Simulation summary

crystal & symmetry & method & average distance from Zn to its 12 nearest neighbors [Å] \\
\hline
Ti2Zn3Rh3 & Fmmm & PBEsol & 2.725 \\